{"formula": "the gas-phase dissociative ionization e⁻ + CoF(NH2) → Co(NH2)⁺ + F + 2 e⁻", "xc": "CCSD(T)//ωB97X-D3(BJ)", "remark": "not checked against measurements", "thermodynamic energy threshold E_thr at 0 K [eV]": 12.82}
{"formula": "F⁺ fragment ion production via e⁻ + GaF(OH)₂ → Ga(OH)₂ + F⁺ + 2e⁻ in the gas phase", "xc": "CCSD(T)//ωB97X-D3(BJ)", "remark": "not checked against measurements", "thermodynamic energy threshold E_thr at 0 K [eV]": 22.77}
{"formula": "the gas-phase dissociative ionization e⁻ + TaCl4(OtBu) → TaCl4⁺ + OtBu + 2 e⁻", "xc": "B2GP-PLYP-D3(BJ)//ωB97X-D3(BJ)", "remark": "not checked against measurements", "thermodynamic energy threshold E_thr at 0 K [eV]": 11.57}
{"formula": "H⁺ fragment ion production via e⁻ + InH₂(OH₂) → InH(OH₂) + H⁺ + 2e⁻ in the gas phase", "xc": "B2GP-PLYP-D3(BJ)//ωB97X-D3(BJ)", "remark": "not checked against measurements", "thermodynamic energy threshold E_thr at 0 K [eV]": 14.96}
{"formula": "gas-phase dissociative ionization e⁻ + Ge(OH)(Me-amd) → Ge(OH) + Me-amd⁺ (rearranged) + 2 e⁻", "case": "Me-amd: N,N'-dimethylacetamidinato", "xc": "PBE0-D3(BJ)//ωB97X-D3(BJ)", "remark": "not checked against measurements", "thermodynamic energy threshold E_thr at 0 K [eV]": 11.80}
{"formula": "gas-phase dissociative electron attachment e⁻ + NiH(dmap) → Ni(dmap) + H⁻", "case": "dmap: 1-dimethylamino-2-propoxo", "xc": "ωB97M-V//ωB97X-D3(BJ)", "remark": "not checked against measurements", "thermodynamic energy threshold E_thr at 0 K [eV]": 2.07}
{"formula": "gas-phase dissociative electron attachment e⁻ + SnCl(OEt) → Sn(OEt)⁻ + Cl", "xc": "PBE0-D3(BJ)//ωB97X-D3(BJ)", "remark": "not checked against measurements", "thermodynamic energy threshold E_thr at 0 K [eV]": 3.15}
{"formula": "reaction BF(OH₂)(g) + e⁻ → BF(g) + H₂O⁺(g) + 2e⁻", "xc": "r2SCAN-D4//ωB97X-D3(BJ)", "remark": "not checked against measurements; the neutral has a lower form", "thermodynamic energy threshold E_thr at 0 K [eV]": 12.43}
{"formula": "the gas-phase dissociative electron attachment e⁻ + TiOBr2 → TiOBr⁻ + Br", "xc": "ωB97M-V//ωB97X-D3(BJ)", "remark": "not checked against measurements", "thermodynamic energy threshold E_thr at 0 K [eV]": 2.13}
{"formula": "dissociative electron attachment to gas-phase ZnH(SiH₃) yielding Zn(SiH₃)⁻ + H", "xc": "PBE0-D3(BJ)//ωB97X-D3(BJ)", "remark": "not checked against measurements", "thermodynamic energy threshold E_thr at 0 K [eV]": 1.82}
{"formula": "fragmentation of an isolated NbF₅(OH₂) molecule into NbF₅⁻ and H₂O upon electron attachment", "xc": "PBE0-D3(BJ)//ωB97X-D3(BJ)", "remark": "not checked against measurements", "thermodynamic energy threshold E_thr at 0 K [eV]": -1.07}
{"formula": "gas-phase dissociative electron attachment e⁻ + ZrCl2(NMe2) → ZrCl(NMe2) + Cl⁻", "xc": "CCSD(T)//ωB97X-D3(BJ)", "remark": "not checked against measurements; a ground state's spin is unsure", "thermodynamic energy threshold E_thr at 0 K [eV]": 1.97}
{"formula": "the gas-phase dissociative electron attachment e⁻ + SiMe(NMe2)2 → SiMe(NMe2) + NMe2⁻", "xc": "ωB97M-V//ωB97X-D3(BJ)", "remark": "not checked against measurements", "thermodynamic energy threshold E_thr at 0 K [eV]": 1.63}
{"formula": "gas-phase DEA reaction MoF₅(NH₂) + e⁻ → MoF₄(NH₂) + F⁻", "xc": "ωB97M-V//ωB97X-D3(BJ)", "remark": "not checked against measurements", "thermodynamic energy threshold E_thr at 0 K [eV]": -0.30}
{"formula": "electron-induced heterolytic cleavage CrOCl₄ → CrOCl₃⁺ + Cl⁻ in the gas phase", "xc": "PBE0-D3(BJ)//ωB97X-D3(BJ)", "remark": "not checked against measurements; the double hybrid and the other functionals disagree", "thermodynamic energy threshold E_thr at 0 K [eV]": 7.28}
{"formula": "the gas-phase dissociative electron attachment e⁻ + GaHMeCl → GaHCl + CH3⁻", "xc": "PBE0-D3(BJ)//ωB97X-D3(BJ)", "remark": "not checked against measurements", "thermodynamic energy threshold E_thr at 0 K [eV]": 3.18}
{"formula": "the gas-phase ion-pair formation e⁻ + Mg(CF3)2 → Mg(CF3)⁺ + CF3⁻ + e⁻", "xc": "r2SCAN-D4//ωB97X-D3(BJ)", "remark": "not checked against measurements", "thermodynamic energy threshold E_thr at 0 K [eV]": 8.50}
{"formula": "the gas-phase dissociative electron attachment e⁻ + CHBrI → CHI + Br⁻", "xc": "B2GP-PLYP-D3(BJ)//ωB97X-D3(BJ)", "remark": "not checked against measurements; a ground state's spin is unsure", "thermodynamic energy threshold E_thr at 0 K [eV]": -0.13}
{"formula": "fragmentation of an isolated RuF(CO)₄ molecule into RuF(CO)₃⁻ and CO upon electron attachment", "xc": "B2GP-PLYP-D3(BJ)//ωB97X-D3(BJ)", "remark": "not checked against measurements", "thermodynamic energy threshold E_thr at 0 K [eV]": -2.03}
{"formula": "gas-phase dissociative electron attachment e⁻ + cod → C8H11⁻ (SMILES [CH]1/C=C\\CC/C=C\\C1) + H", "case": "parent molecule: 1,5-cyclooctadiene", "xc": "B2GP-PLYP-D3(BJ)//ωB97X-D3(BJ)", "remark": "not checked against measurements", "thermodynamic energy threshold E_thr at 0 K [eV]": 2.97}
{"formula": "the gas-phase dissociative ionization e⁻ + Si(NEt2) → Si⁺ + NEt2 + 2 e⁻", "xc": "ωB97M-V//ωB97X-D3(BJ)", "remark": "not checked against measurements", "thermodynamic energy threshold E_thr at 0 K [eV]": 11.77}
{"formula": "the gas-phase ion-pair formation e⁻ + C2H5I → CH3CHI⁺ + H⁻ + e⁻", "case": "parent molecule: iodoethane", "xc": "PBE0-D3(BJ)//ωB97X-D3(BJ)", "remark": "not checked against measurements", "thermodynamic energy threshold E_thr at 0 K [eV]": 11.10}
{"formula": "H⁺ fragment ion production via e⁻ + SnH₂(OH)₂ → SnH(OH)₂ + H⁺ + 2e⁻ in the gas phase", "xc": "PBE0-D3(BJ)//ωB97X-D3(BJ)", "remark": "not checked against measurements", "thermodynamic energy threshold E_thr at 0 K [eV]": 16.58}
{"formula": "the gas-phase dissociative electron attachment e⁻ + TaF3(NH2) → TaF2(NH2) + F⁻", "xc": "PBE0-D3(BJ)//ωB97X-D3(BJ)", "remark": "not checked against measurements", "thermodynamic energy threshold E_thr at 0 K [eV]": 2.57}